Computed values

Task: estimate the r²SCAN result for an O atom (bonded to 1 In, 1 Ga and 1 Zn; 3.04 Å from the defect) at an O vacancy holding one H (charge -1; as H on metal; the missing O was bonded to 1 Ga and 2 Zn; nearest metals Zn at 1.2 Å, Zn at 1.8 Å, Ga at 1.9 Å, Zn at 3.3 Å and Ga at 3.8 Å) in a-InGaZnO4 at a low density of 5.53 g/cm³ (remark: not checked against measurements; a learned potential made the glass; it may ionize in a larger cell; metals trap two of the electrons, and in HSE06 such forms are almost never as stable as charge +1; without the cell's charged background, about 0.2 eV higher per unit of positive charge; with the core hole its sign may differ).
Answer: initial-state O 1s core-level shift (CLS) from the mean O binding energy in the defect-free film -0.23 eV and O 1s BE shift (initial state only, same atom, defective minus pristine) 0.24 eV

Task: estimate the PBEsol result for W-for-Ni substitution at the Σ11 (113)[1-10] symmetric tilt grain boundary in cubic fluorite-type NiSi2 (one solute atom per 0.72 nm²) (remark: not checked against measurements; the cut leaves faces that lie above the crystal's plain ones).
Answer: Δ(2γ_int) per solute atom in the Rice-Wang model, solute at its most stable site on either fracture surface (negative = embrittling) 0.74 eV

Q: What does ωB97M-V/C-PCM//B3LYP-D4 give for wet-etch cleavage of the Si-C bond of SiF3-CH2Cl by F⁻ in water (cluster stand-in for an as-deposited or plasma-exposed low-k film) (3 further explicit waters, etchant at 1 mol/L, associative path) (remark: this method missed its lab check)?
A: The ΔG‡(25 °C, largest rise from reactants or any earlier minimum) is 110.2 kJ/mol and the log10 of the pseudo-first-order Eyring rate constant per bond in s⁻¹ at 25 °C and 1 mol/L etchant is -6.5.

Task: estimate the r²SCAN on PBEsol geometries result for random substitution of aluminum by tantalum in tetragonal CuAl2 (I4/mcm, tetragonal) (2.9 per 100 lattice sites, or 4% of the Al sites).
Answer: approx. Cu share of PDOS(E_F) 46 %, approx. Al share of PDOS(E_F) 35 % and approx. Ta share of PDOS(E_F) 19 %